DFT results

With DFT-LDA, we obtain for HfNb2WN4 in Pmm2 an electronic density of states near the Fermi level (within about 0.2 eV) of 0.232 states/eV per atom.